Ba₂CaNpS₆ (space group P2₁/c) by r2SCAN+rVV10 → principal EFG component Vzz at the Ba site -4.27 ×10²¹ V/m², quadrupole asymmetry parameter for barium 0.44, Ba quadrupolar coupling constant CQ (absolute value) 24.4 MHz, frequency of the uppermost Ba NQR line 12.6 MHz, principal EFG component Vzz at the Ca site 0.44 ×10²¹ V/m², quadrupole asymmetry parameter for calcium 0.54
NbSe₂Br₂ (space group C2/m) by r2SCAN+rVV10 → principal EFG component Vzz at the Nb site 7.32 ×10²¹ V/m², quadrupole asymmetry parameter for niobium 0.37, Nb quadrupolar coupling constant CQ (absolute value) 56.6 MHz, frequency of the uppermost Nb NQR line 9.33 MHz, principal EFG component Vzz at the Br site -25.9 ×10²¹ V/m², quadrupole asymmetry parameter for bromine 0.86
Dy2FeGa8 (space group P4/mmm) by r2SCAN meta-GGA → principal EFG component Vzz at the Fe site 0.90 ×10²¹ V/m², quadrupole asymmetry parameter for iron 0.00
zinc blödite (Na₂Zn(SO₄)₂·4H₂O) by r2SCAN meta-GGA → principal EFG component Vzz at the Na site -0.61 ×10²¹ V/m², quadrupole asymmetry parameter for sodium 0.20, Na quadrupolar coupling constant CQ (absolute value) 1.53 MHz, frequency of the uppermost Na NQR line 0.770 MHz, principal EFG component Vzz at the Zn site -2.64 ×10²¹ V/m², quadrupole asymmetry parameter for zinc 0.37
Gd₃MnB₇ (space group Cmcm) by r2SCAN meta-GGA → principal EFG component Vzz at the Mn site 4.26 ×10²¹ V/m², quadrupole asymmetry parameter for manganese 0.14, Mn quadrupolar coupling constant CQ (absolute value) 34.0 MHz, frequency of the uppermost Mn NQR line 10.2 MHz
InSb₂Te (space group P4/mmm) by r2SCAN+rVV10 → principal EFG component Vzz at the In site -7.11 ×10²¹ V/m², quadrupole asymmetry parameter for indium 0.00, In quadrupolar coupling constant CQ (absolute value) 133 MHz, frequency of the uppermost In NQR line 22.1 MHz, principal EFG component Vzz at the Te site 20.6 ×10²¹ V/m², quadrupole asymmetry parameter for tellurium 0.00
CeCoGa₅ (space group P4/mmm) by r2SCAN meta-GGA → principal EFG component Vzz at the Co site -1.54 ×10²¹ V/m², quadrupole asymmetry parameter for cobalt 0.00, Co quadrupolar coupling constant CQ (absolute value) 15.6 MHz, frequency of the uppermost Co NQR line 3.35 MHz
Fr3MoS4 (space group Pmmn) by r2SCAN+rVV10 → principal EFG component Vzz at the Mo site 3.04 ×10²¹ V/m², quadrupole asymmetry parameter for molybdenum 0.93, Mo quadrupolar coupling constant CQ (absolute value) 1.62 MHz, frequency of the uppermost Mo NQR line 0.433 MHz
TiRhSn (space group P6̄2m) by r2SCAN meta-GGA → principal EFG component Vzz at the Ti site 2.42 ×10²¹ V/m², quadrupole asymmetry parameter for titanium 0.78, Ti quadrupolar coupling constant CQ (absolute value) 14.5 MHz, frequency of the uppermost Ti NQR line 2.90 MHz, principal EFG component Vzz at the Sn site 13.4 ×10²¹ V/m², quadrupole asymmetry parameter for tin 0.14
Ca2Sc3Pt4 (space group P21/c) by r2SCAN meta-GGA → principal EFG component Vzz at the Ca site -0.93 ×10²¹ V/m², quadrupole asymmetry parameter for calcium 0.69, Ca quadrupolar coupling constant CQ (absolute value) 0.918 MHz, frequency of the uppermost Ca NQR line 0.187 MHz
Y3BiSe (space group Pnma) by r2SCAN+rVV10 → principal EFG component Vzz at the Bi site -26.2 ×10²¹ V/m², quadrupole asymmetry parameter for bismuth 0.70, Bi quadrupolar coupling constant CQ (absolute value) 267 MHz, frequency of the uppermost Bi NQR line 42.7 MHz, principal EFG component Vzz at the Se site 3.05 ×10²¹ V/m², quadrupole asymmetry parameter for selenium 0.78
La₃TiIn₁₂ (space group P4/mmm) by r2SCAN meta-GGA → principal EFG component Vzz at the Ti site -1.06 ×10²¹ V/m², quadrupole asymmetry parameter for titanium 0.00, Ti quadrupolar coupling constant CQ (absolute value) 6.30 MHz, frequency of the uppermost Ti NQR line 1.35 MHz